First-principles data

Within CCSD(T) with measured sublimation enthalpies, the reaction 4 MoOCl3(g) + 8 HCOOH(g) → Mo(s) + 3 MoCl4(g) + 8 CO2(g) + 4 H2(g) + 4 H2O(g) is found to have an enthalpy change of the reaction at 298 K of -2.02 eV.
Si(CH$_3$)(OH)$_2$–NHSiH$_3$ + H$_3$O⁺(aq) (Si–N acid hydrolysis, SiCN cluster model) (3 further explicit waters, etchant at 1 mol/L, associative path) was studied in ωB97M-V/C-PCM//B3LYP-D4 (remark: this method missed its lab check), where its ΔG$_{RC}$ relative to isolated reactants (T = 25 °C) equals 14.5 kJ/mol, its Gibbs energy of activation Δ‡G for TS1 measured from the isolated reactants (formation of the Si-O bond, 25 °C) equals 34.6 kJ/mol, its relative Gibbs energy of the intermediate adduct (25 °C, separated reactants taken as zero) equals 21.4 kJ/mol, its Gibbs free energy ΔG at 25 °C of the second transition state, in which the Si–N bond breaks and H is transferred, referenced to infinitely separated reactants equals 38.9 kJ/mol and its relative Gibbs energy of the post-reaction complex (25 °C, separated reactants as zero) equals -41.0 kJ/mol.
Within scalar-relativistic LDA, an isolated pair of neutral Li and Na atoms (lowest electronic state found, head-on collision, by centre-of-mass energy) (remark: not checked against measurements) is found to have a turning-point distance for a collision energy of 1 eV of 1.676 Å, a turning-point distance for a collision energy of 3 eV of 1.366 Å, a turning-point distance for a collision energy of 10 eV of 1.029 Å, a turning-point distance for a collision energy of 30 eV of 0.787 Å, a turning-point distance for a collision energy of 100 eV of 0.548 Å and a turning-point distance for a collision energy of 300 eV of 0.3309 Å.
Within HSE06 on r²SCAN geometries, Y on In's site at the I2 stacking fault on (0001) in InN (P6$_3$mc) (charge 0) (remark: not checked against measurements) is found to have a segregation energy at the site closest to the fault plane (negative = bound) of 0.061 eV and a ΔE$_{seg}$ (most favorable site near the fault, negative = segregation favored) of 0.007 eV.
Within ωB97M-V//ωB97X-D3(BJ), the gas-phase dissociation SiHFClBr⁺ → SiHFBr + Cl⁺ (remark: not checked against measurements) is found to have an E$_{diss}$ at 0 K of 6.94 eV.
an isolated pair of neutral H atoms (lowest electronic state found, relative to the separate atoms) was studied in scalar-relativistic LDA (remark: not checked against measurements), where its pair potential V(r) at r = 0.05 Å equals 237.7 eV, its pair potential V(r) at r = 0.07 Å equals 156.0 eV, its pair potential V(r) at r = 0.1 Å equals 95.37 eV, its pair potential V(r) at r = 0.125 Å equals 67.62 eV, its pair potential V(r) at r = 0.15 Å equals 49.54 eV and its pair potential V(r) at r = 0.2 Å equals 27.88 eV.
The O-S pair (interstitial O and S off-centre on a vacant Al site) in Al (Fm$\bar{3}$m) (108-site supercell, 2.79 Å apart, sharing no host neighbours, O beside 3 Al, S beside 3 Al) was studied in DFT (r2SCAN), where its change in total relaxation volume on association of the two defects equals 2.6 Å3, its max. displacement of a matrix atom equals 0.16 Å, its O Bader charge equals -1.75 e, its nearest O–Al separation equals 1.79 Å, its S Bader charge equals -1.76 e and its nearest S–Al separation equals 2.32 Å.
Within r²SCAN+rVV10, Ir5 cluster adsorbed on clean TaC(100) (unreacted with the surface) (remark: this method missed its lab check; a larger cell may hold a lower, longer shape) is found to have an energy of the heaped or upright form less the flat-lying form of -0.27 eV.
Within scalar-relativistic ωB97M-V, an isolated pair of neutral Ir and Tl atoms (lowest electronic state found, relative to the separate atoms) (remark: not checked against measurements) is found to have a pair potential V(r) at r = 1 Å of 361.3 eV and a pair potential V(r) at r = 1.1 Å of 231.0 eV.
Within PBE0-D3(BJ), gaseous Zr(NMe2)4(NHMe2) is found to have a shortest center-to-ligand Zr-N distance of 2.063 Å, a longest Zr-N bond length, centre to ligand of 2.559 Å, a central Zr atomic charge from intrinsic atomic orbitals of 1.39 e and a QTAIM atomic charge q(Zr) at the central atom of 2.43 e.
Within r²SCAN+rVV10, single Ca atom on freestanding pristine monolayer 1H-WS$_2$ (where it lands, in a periodic sheet of 81 atoms) (remark: the spin state depends on the k-mesh) is found to have an E$_{HOMO}$ − E$_{vac}$ (atom side) of -3.62 eV and a LUMO energy relative to the vacuum level on the atom's side of -3.55 eV.
Within LAK on r²SCAN geometries, InAs (F-43m) with Se on 6.25% of the As sites (1.1×10²¹ cm⁻³) (periodic array of neutral dopants, at the undoped r2SCAN+rVV10 lattice, no spin-orbit coupling) (remark: the same calculation in HSE06 missed its lab check; the sampled k-points may miss some valleys) is found to have an increase in the optical gap ΔE$_g$,opt (undoped host, equal electron density in jellium) of 1.411 eV, an electron effective mass from the plasma frequency (undoped host in jellium, same n) of 0.270 m0 and an intraband plasma frequency of the pure host at equal electron doping with a homogeneous neutralizing background of 2.38 eV.
The etch step Cl(g) → Cl (on the site's own Si), with none of the surface's bonds parted (the first reaction of Cl• near the Si-Si back bond of (*Si)3SiCl) on mono-H-terminated Si(111), one H per top-layer Si (1.15 nm² cell) was studied in rev-vdW-DF2//r²SCAN+rVV10 (remark: not checked against measurements; its electronic state is in doubt; without the halogen atom's spin-orbit coupling), where its energy change from the separated reactants to the product equals -1.40 eV.
wurtzite Al0.75Sc0.25N with B on 8.33% of the cation sites ((0001) film at -2% biaxial strain, one quasi-random Al32Sc12B4N48 cell) was studied in r²SCAN+rVV10, where its average Bader charge of Al equals 2.50 e, its average Bader charge of B equals 2.26 e, its average Bader charge of Sc equals 1.87 e and its average Bader charge of N equals -2.32 e.
bond scission in MoO(NH$_3$)Cl$_2$* to give MoOCl$_2$* and NH$_3$* on a β-Mo$_2$N(001) slab terminated by Mo and N atoms was studied in optB88-vdW//rev-vdW-DF2 (remark: the same calculation in rev-vdW-DF2 missed its lab check), where its activation energy from the adsorbed reactant equals 0.59 eV.
Within DFT (r2SCAN), an O atom (bonded to 3 In and 1 Zn; 2.63 Å from the defect) at an O vacancy holding two H (charge +2; as one H on metal and a hydroxyl; the missing O was bonded to 1 In and 3 Zn; nearest metals Zn at 2.0 Å, Zn at 2.3 Å, Zn at 2.4 Å, In at 2.4 Å and Zn at 3.2 Å) in amorphous In-Zn-O with In:Zn = 1:3 (remark: not checked against measurements; a learned potential made the glass; without the cell's charged background, about 0.2 eV higher per unit of positive charge; with the core hole its sign may differ) is found to have a ΔE$_B$(O 1s, initial state) with respect to the pristine-film O average of 0.50 eV and a change in the atom's initial-state O 1s binding energy on introducing the defect of 0.20 eV.